1. CrNiP (chromium nickel phosphide) (space group Pnma, No. 62), (010) facet, thickness t = 5.2 Å: DFT-r2SCAN (remark: not the ground state) magnetic moment 1.1 μB per atom
2. CoAlF6 (space group R-3), (10-10) surface, 7.2 Å film: HSEsol magnetic moment 0.5 μB per atom